| Formula | Symmetry | Case | Method | Remark | Result |
|---|---|---|---|---|---|
| In2GeTe | #122 | (110) face, 6.8 Å film | DFT (r2SCAN) | - | theoretical bandgap 0.6 eV |
| FrOsF6 | #148 | (11-20) face, 4.0 Å film | DFT (PBEsol) | - | E_surf 0.1 J/m² |
| PdNi2 | #164 | - | DFT-LDA | - | average DOS within approximately ±0.2 eV of the Fermi level 1.737 states/eV per atom; DOS spin polarization near EF -71.14 %; largest atomic spin magnetic moment 0.719 μ_B |
| cubic SnO2 | #205 | substitutional Zn on the Sn site, 1 in 16 | DFT-LDA | - | total magnetic moment per cell 2 μ_B; largest atomic spin magnetic moment 0.185 μ_B |
| Ba2HgAsBi | #36 | (110) face, 9.2 Å film | DFT (PBEsol) | - | EA 2.1 eV |
| dhcp Al | P63/mmc | neutral Al vacancy (site 2 of 2), 36-atom cell | WC | doubtful | average DOS within approximately ±0.4 eV of the Fermi level 0.376 states/eV per atom |
| HfZrTi2N4 | #166 | substitutional O on the N site (next to 3 Hf and 3 Ti), 25% O | MVS | - | average DOS within approximately ±0.4 eV of the Fermi level 0.393 states/eV per atom |
| IrRhSn | Pnma | - | PET-MAD-S 1.6 (machine-learned potential) | - | shear sound speed (polycrystalline) 1.940 km s⁻¹; Debye temperature from elastic constants 259.1 K |
| Y4BiTe3 | I4/mmm | neutral Y vacancy (next to 1 Bi and 5 Te), 40-atom cell, from the pure elements | DFT-LDA | doubtful: it includes the strain energy of another functional's geometry | energy of formation 1.0 eV |
| Ba2Cd2Se3SO16 | #1 | - | MACE-MPA-0 (machine-learned potential) | - | shear sound speed (polycrystalline) 2.096 km s⁻¹; Debye temperature from elastic constants 280.9 K |
| Na3N | Pm-3m | neutral Na vacancy, 32-atom cell | DFT (r2SCAN) | - | average displacement of first-nearest-neighbor atoms away from the defect site 0.115 angstrom; maximum atomic displacement in the host lattice 0.151 angstrom |
| VSiO3 | C2/c | - | HSE03 | not the ground state | largest atomic spin magnetic moment 2.445 μ_B |